compound & space group & system & functional & result \\
\hline
Zr2AgS4 & I41/amd & - & rMGGAC & density of states within about 0.4 eV of the Fermi level 0.398 states/eV per atom \\
Rh$_7$Ti & Fm$\bar{3}$m & zirconium at the titanium position (Zr$_{Ti}$), 1 in every 4 substituted & r2SCAN-L & density of states within about 0.4 eV of the Fermi level 1.024 states/eV per atom \\
Ti5PdSb2 & C2/c & Hf substituting for Ti (6-fold site), 1 in 20 & mBEEF & density of states within about 0.4 eV of the Fermi level 1.128 states/eV per atom \\
Ti$_2$La$_5$O$_{12}$ & C2/m & neutral lanthanum vacancy defect (v$_{La}$) (site 2 of 3), 38 atoms per supercell & r2SCAN+SOC & density of states within about 0.4 eV of the Fermi level 0.884 states/eV per atom \\
Ga$_8$Pd$_4$Y & I4/mmm & - & DFT (r2SCAN) & density of states within about 0.4 eV of the Fermi level 0.298 states/eV per atom \\
Ni$_8$Fe$_3$Mn & F222 & molybdenum at the iron position (Mo$_{Fe}$) (next to 12 Ni), 1 in every 9 substituted & DFT (r2SCAN) & density of states within about 0.4 eV of the Fermi level 0.704 states/eV per atom; spin polarisation near the Fermi level -49.77 %; net spin moment of the cell 49.86 μB; largest spin moment on one atom 3.605 μB \\
Sc2GeTe & R3m & - & hybrid DFT (HSE06) & density of states within about 0.4 eV of the Fermi level 0.164 states/eV per atom \\
SnIn$_6$Ag$_{12}$ & R$\bar{3}$ & - & DFT (r2SCAN) & density of states within about 0.4 eV of the Fermi level 0.312 states/eV per atom \\